Calculated properties

HSE06-D3(BJ)//r²SCAN+rVV10 run on 4H-SiC(11-20) that is otherwise covered with H, reaction C2H2(g) → C2H2* (addition to dangling bonds; one C atom bonds to each site) at two top atoms that face each other across a trough (bare Si and bare C), cell cross-section 1.07 nm² parallel to the surface (remark: not checked against measurements) finished: energy of the product relative to the separated reactants = -5.11 eV
ωB97M-V/SMD//B3LYP-D4 run on Si–N bond rupture upon HF attack on the silicon nitride model compound Si(NH2)3-NH2 in aqueous media, extra explicit waters: 4, etchant: 1 M, mechanism: associative (remark: this method missed its lab check; the change with temperature is unreliable; ωB97M-V's Si-N barriers are far below those from measured etch rates) finished: effective activation Gibbs energy at 80 °C (maximum rise above the lowest preceding minimum, reactants included) = 22.3 kJ mol⁻¹, log10 of the Eyring rate constant per bond (s⁻¹) at 80 °C and 1 M etchant = 9.6
optB88-vdW on rev-vdW-DF2 geometries run on bare Al(111), ordered monolayer of the thiol C10H5F17S (R-SH → RS* + ½ H2, R = 1H,1H,2H,2H-perfluorodecyl) (remark: this kind of calculation missed its lab check) finished: most favourable monolayer density in terms of energy per molecule (of 2.42, 2.9 and 3.63) = 3.63 molecules/nm²
HSE run on amorphous InGaZnO4 with an amorphous SiO2 overlayer, O atom (bonded to 1 H at 0.97 Å, 1 Si at 1.67 Å and 1 Zn at 2.05 Å; bonded to the added H; at the interface) at interstitial H (charge +1; 0.6 Å into the amorphous SiO2 from the interface) in a stack (remark: one small model of the interface) finished: q_IAO(O) in the ground state = -0.89 e
r²SCAN run on amorphous In2O3, O atom (bonded to 3 In; 3.40 Å from the defect) at an O vacancy (charge +2; the missing O was bonded to 3 In; nearest metals In at 2.0 Å, In at 2.1 Å, In at 2.2 Å, In at 3.4 Å and In at 3.6 Å) (remark: not checked against measurements; a learned potential made the glass; without the cell's charged background, about 0.2 eV higher per unit of positive charge; with the core hole its sign may differ) finished: initial-state oxygen 1s core-electron binding energy minus its mean value in the film without defects = 0.12 eV, change in the atom's initial-state O 1s binding energy on introducing the defect = 0.13 eV
HISS run on monoclinic ZrO2 [P21/c], Mg on Zr's site, net spin 1 μB at charge +1 and 0 μB at charge 0 (remark: the same atoms are lower as another defect; the carrier changes its orbital on the way; the host also self-traps holes; such barriers missed their lab check, and real ones can be far lower) finished: ΔEb for h⁺ capture (Marcus), initial charge state 0 = 0.01 eV
rev-vdW-DF2 run on Sc(CH3NCH2) adsorbed on Sc/Si-terminated ScSi(010) (axes c < a < b) finished: intra-adsorbate Sc–N bond length = 2.12 Å, intra-adsorbate C–N bond length = 1.46 Å
r²SCAN on HSE06 geometries run on monoclinic HfO2 [P2_1/c], complex of Hf-site Zr and Hf-site Mg (ZrHf–MgHf), charge -1, spin 1/2, about C1 symmetry, nucleus: Zr with 7 O at 1.97 to 2.32 Å, part of the defect, 4.33 Å from the atom with the most spin (remark: this charge is never the stable one) finished: CQ(⁹¹Zr) = -24.4 MHz, Voronoi atomic spin population ρ = 0.000 electrons
GGA-PBEsol run on single W adatom on 1 ML pseudomorphic Ru/Ta(110) (remark: the same calculation in r2SCAN+rVV10 missed its lab check on metal adatoms; the clean slab's structure differs between functionals; the added element's arrangement is assumed; one such structure, met by chance) finished: Ead from the free atom, after surface incorporation or rearrangement = -8.367 eV
DD-PBE0 on HSE06 geometries run on anatase TiO2 [I41/amd], Al on Ti's site next to F on O's site, charge +1, spin 1/2, about C1 symmetry, nucleus: O with 1 Al at 1.94 Å and 2 Ti at 2.07 to 2.28 Å, with the most spin (remark: a lower, rearranged state exists) finished: ¹⁷O Fermi contact term = -43.3 MHz, A_dip(¹⁷O) (A∥ = A_iso + 2A_dip) = -126 MHz, ¹⁷O quadrupole coupling constant = -14.0 MHz, Voronoi atomic spin population ρ = 0.854 electrons
GGA-PBEsol run on β-Si3N4(0001) with NH2 and NH coverages of 6.0 and 6.0 nm⁻², band of the C-C stretch of CH bonded to two C and Ru (mixed with the bend of CH bonded to two C and Ru; the higher in wavenumber of 2 such; 2 modes per cell) at the reacting site after the step N-H* + RuCp2 → N-Ru(C5H5)* + CpH, cell covering 1.5 square nanometres (remark: the product may have lower forms) finished: ⟨d⟩ of the stretching bonds = 1.439 Å
HSE run on substitutional C on an O site with added H near the amorphous Al2O3/amorphous InGaZnO4 interface, at a depth of 6.3 Å in amorphous InGaZnO4 from interface 2 (remark: one site in one model; the passivant doesn't stay bonded at the defect; the defect moves or rebonds away from this site; its depth differs with its charge) finished: M_tot (spin) for charge state +7 = 0.00 μ_B